formula  space group  theory  result
Cs2Sb2B2O7  P-3m1  DFT (r2SCAN)  electron effective mass in the ab plane 0.49 m₀; electron effective mass me* along the c direction 3.9 m₀
HfPd2Zn  I4/mmm  DFT (r2SCAN)  real part of the dielectric function at 633 nm 5.0; Im(ε) at 633 nm 22
tetragonal Mg₂Rh₅GeSi₂  #127  DFT (r2SCAN)  imaginary dielectric function ε2 (interband only) at 0.5 eV 46; imaginary dielectric function ε2 (interband only) at 0.75 eV 41; imaginary dielectric function ε2 (interband only) at 1 eV 33; imaginary dielectric function ε2 (interband only) at 1.25 eV 28; imaginary dielectric function ε2 (interband only) at 1.5 eV 21; imaginary dielectric function ε2 (interband only) at 2 eV 16
orthorhombic KCoNp₂S₄  #63  DFT (r2SCAN)  shortest Co–S distance 2.27 Å; shortest Np–S distance 2.74 Å; shortest K–S distance 3.15 Å